Calculated properties

Compound, Symmetry, Theory, Result
C4HF3N2O, P21/c, r2SCAN+rVV10, computed Eg (direct) 3.26 eV
orthorhombic Ca3YSe4, Cmmm, r2SCAN+rVV10, electron occupation of the 4d subshell per yttrium atom 2.1; electron occupation of the 4p subshell per selenium atom 5.2; Se 4p-band center vs. EF (occupied states) -4.60 eV
orthorhombic Zr2Se, Pnnm, r²SCAN, compression modulus 125 GPa
rhombohedral ScTi6Sn4, R-3m, r²SCAN, compression modulus 102 GPa